Simulation summary

[r2SCAN+rVV10] silicon (001) (clean, 2x1 reconstruction), band of the symmetric N-H stretch of NH2 bonded to Ge (one mode per cell) at the reacting site after the step NH3(g) → NH2* + H* (at neighbouring atoms of two dimers in one row (bare Ge and bare Ge)), cell area 2.4 nm² (remark: the product may have lower forms): harmonic wavenumber = 3452 cm⁻¹, anharmonic wavenumber ν̃_anh (Morse approximation) = 3292 cm⁻¹, harmonic vibrational frequency upon H-to-D isotopic substitution = 2494 cm⁻¹
[r2SCAN+rVV10] (101) surface of α-cristobalite SiO2 with 4.9 Q³ silanols/nm², band of the O-H stretch of hydrogen-bonded OH2 bonded to Mg (one mode per cell) at the reacting site before the step Mg-O-H* + Hf(NMe2)4 → Mg-O-Hf(NMe2)3* + HNMe2 (earlier: MgCp2 binds at O-H and loses Cp as CpH, then H2O replaces the grafted group's Cp with OH, releasing CpH), cell area 1.6 nm² (remark: such values missed their lab check in r2SCAN+rVV10; other bonds also changed, which the equation doesn't show): harmonic wavenumber = 3255 cm⁻¹, harmonic vibrational frequency upon H-to-D isotopic substitution = 2368 cm⁻¹
[PBEsol at r2SCAN's lattice] zinc-blende InP in F-43m, B on In's site next to interstitial H, charge +1, C3v symmetry, local vibrational mode: the 3rd highest of 10, a bend or wag of H across its bond to P, 2-fold degenerate: harmonic vibrational frequency (64-site supercell, single k-point) = 592 cm⁻¹
[r2SCAN meta-GGA] antiferrodistortive SrTiO3, defect pair of a missing oxygen atom and hydrogen at an interstitial site (v_O–H_i), charge +1, Cs but nearly C2v symmetry, local vibrational mode: the 2nd highest of 3, a bend or wag of H across its bonds to Ti and Ti (remark: the perfect host has unstable modes in r2SCAN; the H fills the vacancy; may lie within the host's longitudinal optical band): harmonic wavenumber = 871 cm⁻¹, harmonic vibrational frequency (70-site supercell, single k-point) = 858 cm⁻¹
[r2SCAN+rVV10] bare p(2x2) Ge(100) slab with buckled Ge–Ge dimers, band of the Ge-Cl stretch of Cl bonded to Ge (one mode per cell) at the reacting site after the step MoO2Cl2 → MoO2Cl* + Cl*, cell area 1.3 nm² (remark: the product may have lower forms): harmonic wavenumber = 376 cm⁻¹
[PBEsol at r2SCAN's lattice] CuAu-I ordered InGaAs2, defect pair of a missing arsenic atom and hydrogen at an interstitial site (v_As–H_i), In and Ga in alternate (001) planes (the real alloy is mostly random), charge +2, C2v symmetry, local vibrational mode: the highest of 3, an asymmetric In-H-In stretch (remark: the structure may be metastable in r2SCAN; rough, as the stretch pulls hard on its neighbours): harmonic vibrational frequency (64-site supercell, single k-point) = 940 cm⁻¹
[DFT (PBEsol)] OH-terminated amorphous InGaZnO4 (6.9 OH nm⁻²), band of the O-H stretch of OH bonded to Ga (one mode per cell) at the reacting site after the step O-H* + AlMe3 → O-AlMe2* + CH4, cell area 1.2 nm² (remark: such values missed their lab check in r2SCAN+rVV10; one small patch, and a learned potential made the glass; the product may have lower forms): harmonic wavenumber = 3701 cm⁻¹
[r2SCAN meta-GGA] zinc-blende SiC, defect pair of a nitrogen atom occupying a carbon lattice site and hydrogen at an interstitial site (N_C–H_i), 3C polytype, charge 0, C2v symmetry, local vibrational mode: the 3rd highest of 4: harmonic wavenumber = 1369 cm⁻¹, harmonic vibrational frequency of the deuterated defect (H → D) = 1021 cm⁻¹
[r2SCAN+rVV10] bare Cu(111), band of the bend of CH bonded to two C and Ru (mixed with the C-C stretch of CH bonded to two C and Ru; the 3rd highest in wavenumber of 6 such; 2 modes per cell) at the reacting site after the step RuCp2 → Ru(C5H5)* + C5H5*, 0.9 nm² cell (remark: such values missed their lab check in r2SCAN+rVV10; the product may have lower forms): intensity-weighted mean harmonic frequency = 1062 cm⁻¹
[r2SCAN meta-GGA] α-GaN, defect pair of an indium atom occupying a gallium lattice site and beryllium at an interstitial site (In_Ga–Be_i), charge +2, Cs symmetry, local vibrational mode: the 4th highest of 5, in a phonon gap (remark: its lab check passed, but had no case like this): harmonic wavenumber = 476 cm⁻¹
[r2SCAN meta-GGA] HfO2 in Pca21, Si on Hf's site next to Zr on Hf's site, charge -1, C1 symmetry, local vibrational mode: the only one, mainly a stretch of O-Si (remark: its lab check passed, but had no case like this; may lie within the host's longitudinal optical band): harmonic wavenumber = 830 cm⁻¹, harmonic wavenumber for ²⁸Si → ³⁰Si isotopic substitution at the Si atom of the defect = 825 cm⁻¹, harmonic LVM frequency with one ¹⁶O located 1.68 Å from the defect Si replaced by ¹⁸O = 803 cm⁻¹
[DFT (PBEsol)] uncovered (0001) face of ruthenium, band of the antisymmetric C-H stretch of CH3 bonded to N (10 modes per cell) at the reacting site after the step Ti(NMe2)4 → Ti(NMe2)3* + NMe2*, cell area 1.0 nm² (remark: such values missed their lab check in r2SCAN+rVV10; the product may have lower forms): intensity-weighted mean harmonic frequency = 2903 cm⁻¹
[r2SCAN+rVV10] hydroxylated monoclinic ZrO2(-111), with 4.5 bridging OH per nm², band of the Zr-O stretch of OH bonded to Hf and Zr (one mode per cell) at the reacting site after the step O-HfCl3* + H2O → O-HfCl2(OH)* + HCl (earlier: HfCl4 binds at O-H and loses Cl as HCl), 1.3 nm² cell (remark: such values missed their lab check in r2SCAN+rVV10; the product may have lower forms; less sure, as it couples to atoms that were held): harmonic wavenumber = 406 cm⁻¹, harmonic vibrational frequency upon H-to-D isotopic substitution = 374 cm⁻¹
[r2SCAN+rVV10] uncovered (110) face of molybdenum, band of the symmetric Si-C stretch of CH3 bonded to Mo and Si (one mode per cell) at the reacting site after the step SiMe3(NMe2) → SiMe3* + NMe2*, cell area 1.1 nm² (remark: such values missed their lab check in r2SCAN+rVV10; the product may have lower forms): harmonic wavenumber = 591 cm⁻¹, harmonic vibrational frequency upon H-to-D isotopic substitution = 555 cm⁻¹
[r2SCAN meta-GGA] hafnon (HfSiO4), defect pair of an aluminum atom occupying a silicon lattice site and a silicon antisite on the hafnium site (AlSi–SiHf), charge -2, C1 symmetry, local vibrational mode: the highest of 2, in a phonon gap (remark: its lab check passed, but had no case like this): harmonic wavenumber = 832 cm⁻¹
[rev-vdW-DF2] (0001) surface of β-Si3N4 bearing 6.0 OH and 6.0 NH per square nanometer, band of the bend of NH bonded to two Si (mixed with the torsion of OH bonded to Si; the lower in wavenumber of 2 such; 2 modes per cell) at the reacting site before the step O-H* + HfCl4 → O-HfCl3* + HCl, cell area 1.5 nm² (remark: such values missed their lab check in r2SCAN+rVV10): intensity-weighted mean harmonic frequency = 819 cm⁻¹
[PBEsol at r2SCAN's lattice] monoclinic Ga2O3, defect pair of a carbon atom occupying an oxygen lattice site and a lithium atom occupying a gallium lattice site (CO–LiGa), charge +2, at a 6-fold site of Ga, 3-fold site of O and a 4-fold site of O, C1 symmetry, local vibrational mode: the highest of 3, mainly a stretch of O-C (remark: its lab check passed, but had no case like this; the structure may be metastable in r2SCAN): harmonic wavenumber = 1353 cm⁻¹
[PBEsol at r2SCAN's lattice] HfZrO4 in Pc, defect pair of a carbon atom occupying an oxygen lattice site and a gallium atom occupying a hafnium lattice site (CO–GaHf), polar orthorhombic phase, Hf and Zr in alternate (001) planes, charge +3, at a 3-fold site of O, C1 symmetry, local vibrational mode: the 3rd highest of 4 (remark: its lab check passed, but had no case like this; the structure may be metastable in r2SCAN): harmonic wavenumber = 893 cm⁻¹
[RPBE] 2H-WSe2, defect pair of an oxygen atom occupying a selenium lattice site and a missing tungsten atom (OSe–VW), 2H polytype, at the measured lattice, charge -1, Cs symmetry, local vibrational mode: the 3rd highest of 4 (remark: the ground state's spin is unsure; may lie within the host's longitudinal optical band): harmonic wavenumber = 296 cm⁻¹
[r2SCAN+rVV10] InAs(110) (bare), band of the symmetric Si-C stretch of CH3 bonded to Si (one mode per cell) at the reacting site after the step SiMe3(NMe2) → SiMe3* + NMe2*, cell area 1.6 nm² (remark: the product may have lower forms): harmonic wavenumber = 626 cm⁻¹, harmonic vibrational frequency upon H-to-D isotopic substitution = 562 cm⁻¹
[r2SCAN meta-GGA] C in Fd-3m, defect pair of substitutional arsenic and the carbon self-interstitial (As_C–C_i), charge +2, C1 but nearly Cs symmetry, further mode above the host's phonon bands: the 2nd highest of 2, largest on a C with 3 C and 1 As as neighbours: harmonic wavenumber = 1380 cm⁻¹
[DFT (PBEsol)] uncovered (111) face of iridium, band of the antisymmetric N-C stretch of CH3 bonded to N (mixed with the rock of CH3 bonded to N; the higher in wavenumber of 2 such; one mode per cell) at the reacting site before the step SiMe3* → SiMe2* + Me* (earlier: SiMe3(NMe2) dissociates at its bond to NMe2), cell area 1.0 nm² (remark: such values missed their lab check in r2SCAN+rVV10): harmonic wavenumber = 1124 cm⁻¹
[rev-vdW-DF2] AlN(10-10) surface with each top-layer Al capped by one NH2 and each top-layer N by one H, band of the C-C stretch of CH3 bonded to C (mixed with the N-C stretch of CH2 bonded to C and N; rock of CH3 bonded to C; the lower in wavenumber of 2 such; 3 modes per cell) at the reacting site after the step N-H* + Hf(NEtMe)4 → N-Hf(NEtMe)3* + HNEtMe, cell area 0.9 nm² (remark: the product may have lower forms): intensity-weighted mean harmonic frequency = 863 cm⁻¹
[DFT (PBEsol)] hydroxylated α-Al2O3(0001), with 15.3 bridging OH per nm², band of the C-H stretch of CH bonded to two C and Ru (4 modes per cell) at the reacting site after the step O-H* + Ru(EtCp)2 → O-Ru(EtCp)* + EtCpH, 1.4 nm² cell (remark: such values missed their lab check in r2SCAN+rVV10; the product may have lower forms): intensity-weighted mean harmonic frequency = 3116 cm⁻¹